First-principles data

Compound	System	Method	Remark	Quadrupole coupling C_Q of ¹⁷O [MHz]
InGaZnO4 with an amorphous structure	O atom (bonded to 1 In, 2 Ga and 1 Zn; 2.86 Å from the defect) at interstitial H (charge -1; as H on metal; nearest metals Ga at 1.6 Å, Zn at 1.8 Å, Zn at 2.9 Å, Ga at 3.1 Å and Zn at 3.5 Å)	LAK on r2SCAN geometries	such values missed their lab check; a learned potential made the glass; usually not the lowest form at this charge; includes a lasting rearrangement of the glass	-2.34